Formula; Symmetry; Method; Result
NH4KI2; I41/amd; r²SCAN shifted to the HSE06 gap; "refractive index at long wavelengths 1.71; electronic permittivity 2.92; refractive index at 589 nm 1.75; birefringence at long wavelengths 0.012; birefringence at 589 nm 0.012; Abbe number 26"
Co5Sc12Sb; Immm; r2SCAN; states at the Fermi level 0.56 per eV per atom